Task: estimate the transition-state theory on r2SCAN+rVV10 (no better than guessing on published processes) result for the initial uptake of Ge2H6 with no inhibitor on bare (100) face of silicon (asymmetric dimers, p(2×2) periodicity) versus noncrystalline SiO$_{2}$ carrying 4.1 OH groups per square nanometre (precursor at 10 Pa) (remark: this method missed its lab check on sticking probabilities; first steps on ideal surfaces, not a film's selectivity; one patch of a glass that a learned potential made; the limits are for a further step that takes 1 s or no time; the slab has a lower form; this approach missed its lab check on selectivity).
Answer: lower bound on log10 of the uptake rate on bare silicon relative to SiO$_{2}$ at 600 °C 9.7 and upper-bound log10 relative uptake rate on clean, unpassivated Si with respect to SiO$_{2}$ at 600 °C 11.0